SevenNet-l3i5 (machine-learned potential) predicts that SnGe3O4 [Pm] (remark: doubtful: it includes the strain energy of another functional's geometry) has a formation energy of -1.12 eV per atom.